Compound; System; Functional; Remark; Energy of mixing from HgGeCl6 and HgGeBr6 as such sheets [meV/atom]
HgGeBr3Cl3; sheet; PBEsol; doubtful: the cell and its end members may not have kept one structure; -3.713
HgGeBr5Cl; sheet; PBEsol; doubtful: the cell and its end members may not have kept one structure; -0.966